Formula	Symmetry	System	Functional	Remark	Result	lab value
rhombohedral ScCuO₂	-	-	B3LYP	-	elastic constant C33 368.8 GPa; elastic constant C44 23.81 GPa; Poisson's ratio (Hill average) 0.335; longitudinal speed of sound in a polycrystal 6.843 km/s; transverse speed of sound in a polycrystal 3.405 km/s; elastic Debye temperature 482.5 K	-
Mg2ScAg	I4/mmm	-	PET-OMat-S (machine-learned potential)	-	lowest optical phonon at the zone centre (negative if imaginary) 53.74 cm⁻¹	-
LuOF	No. 166	-	DFT-r2SCAN	-	volume 12 Å³ per atom	-
vysotskite (PdS)	No. 84	-1.2% uniaxial strain parallel to [100]	r2SCAN0	-	theoretical smallest direct gap 1.937 eV	PdS (P42/m): band gap = 1.6 eV (approximate, n-type)
Y₃O₂	No. 166	-	MACE-MPA-0 (machine-learned potential)	-	bulk modulus 86 GPa	-
ordered Hf₀.₆Ti₀.₄Se₁.₈Te₀.₂	No. 156	-4.5% uniaxial strain parallel to [112̄0]	r2SCAN+D3(BJ)	-	volume 24 Å³ per atom	-
MnPtCo2	P4/mmm	-	SevenNet-l3i5 (machine-learned potential)	-	lowest optical phonon at the zone centre (negative if imaginary) 49.31 cm⁻¹	-
C₆H₂F₄O₂	No. 14	-	HSE06+D3	-	lattice constant a 6.670 Å; lattice constant b 4.684 Å; lattice constant c 10.27 Å; density 2.020 g/cm³; mean distance to the nearest neighbour 1.240 Å; β of the conventional cell 111.1 °	-
InFeMn₂N	No. 123	-	PBEsol+DMFT	-	largest lasting moment of a d shell in the paramagnet 1.893 μB; largest instantaneous moment of a d shell 2.618 μB	-
Co₇Nb₂	No. 12	biaxial ε∥ = -0.8%, (100) plane	DFT-PBEsol	-	longest distance from Co to its first shell of neighbours 2.747 Å; strain normal to the (100) plane 1.056 %	-
Mg2Zn3S5	Imm2	-1% uniaxial strain along [010]	DFT-r2SCAN	-	theoretical band gap 3.1 eV	-
WAs	No. 129	-	DFT-r2SCAN	-	volume 16 Å³ per atom	-
ZnO	No. 160	biaxially strained by -3% in the (101̄0) plane, cell otherwise fixed	DFT-r2SCAN	-	hole mass (harmonic mean over directions) 0.580 m_e; energy relative to the unstrained cell 23.57 meV/atom; mean in-plane stress, positive in tension -11.19 GPa	unstrained ZnO (wurtzite, P63mc): hole mass = 0.58 m_e
CdPb₂Te₃	No. 139	-	MS-PBEl	-	density of states within about 0.2 eV of the Fermi level 0.143 states/eV per atom	-
Sn₆Ni₃CoY	No. 8	biaxial ε∥ = -3%, (001) plane	DFT-PBEsol	-	density of states within about 0.4 eV of the Fermi level 0.555 states/eV per atom; energy relative to the unstrained cell 11.29 meV/atom; mean in-plane stress, positive in tension -3.191 GPa	-
BiGa₂Sb	No. 115	P4̄m2-ordered, unlike-pair fraction 33%	DFT-r2SCAN	-	density 6.418 g/cm³; mean distance to the nearest neighbour 2.696 Å; lattice constant a 4.418 Å; lattice constant c 24.93 Å	-
RuPN	Pmn21	Pmn21 order	PBEsol+DMFT	-	largest lasting moment of a d shell in the paramagnet 0.000 μB; largest instantaneous moment of a d shell 1.431 μB	-
SrInSn4	Immm	-	MACE-MPA-0 (machine-learned potential)	-	shear modulus (Hill average) 13.07 GPa; Young's modulus (Hill average) 34.76 GPa; Poisson's ratio (Hill average) 0.330; longitudinal speed of sound in a polycrystal 2.857 km/s; transverse speed of sound in a polycrystal 1.440 km/s; elastic Debye temperature 155.1 K	-
α-SnSe	-	applied [100]–[010] shear of +3.6%	rev-vdW-DF2	-	onset of strong absorption (10 per μm) 1.257 eV; reflectance at 589 nm 52.89 %; refractive index at 589 nm 4.928; extinction coefficient at 589 nm 2.588; refractive index at 193 nm 0.919; extinction coefficient at 193 nm 1.853	unstrained SnSe (orthorhombic distorted rock salt, Pnma): refractive index = 3.9 (300 K)
NiMnCo₂Ru₄	No. 38	-	DFT-r2SCAN	doubtful	longitudinal speed of sound in a polycrystal 5.943 km/s; transverse speed of sound in a polycrystal 3.273 km/s; elastic Debye temperature 468.8 K	-
BiZnNaSb	No. 139	-	r2SCAN-L	-	density of states within about 0.2 eV of the Fermi level 0.420 states/eV per atom	-
Al₄Cu₂PtCo	No. 99	-	MS0	-	net magnetic moment 0.1 μB per atom	-
WVB₄	No. 51	-	DFT-PBEsol	-	bulk modulus 320 GPa	-
C₆Cl₂Sb₂S₄	No. 14	-	r2SCAN+D3(BJ)-ATM	-	density of states within about 0.4 eV of the Fermi level 0.069 states/eV per atom	-
W₃S₂Se₂Te₂	No. 156	-	r2SCAN+rVV10	-	hole mass (harmonic mean over directions) 1.161 m_e	-
CuSrSi	No. 194	-	DFT-r2SCAN	-	density of states within about 0.2 eV of the Fermi level 0.641 states/eV per atom	-
AsS₂	No. 12	-	B3PW91	-	theoretical smallest direct gap 2.631 eV	-
GaAg₂BSe₄	No. 40	-	DFT-PBEsol	-	formation energy -0.2 eV per atom	-
InSiTe₃	-	2D sheet, isotropic in-plane strain of +3%	GW (G0W0@r2SCAN)	-	theoretical smallest direct gap 1.960 eV	-
HfSe₃	No. 11	-1% uniaxial strain parallel to [100]	r2SCAN+D3(BJ)	-	energy relative to the unstrained cell 0.834 meV/atom; uniaxial stress, positive in tension -1.090 GPa	-
TlBiF₆	No. 148	-	DFT-HSE06	doubtful: it includes the strain energy of another functional's geometry	formation energy -2.1 eV per atom	-
ordered ScSi₀.₂₅Ge₀.₇₅	No. 8	-	DFT-PBEsol	-	theoretical band gap 0.0 eV	-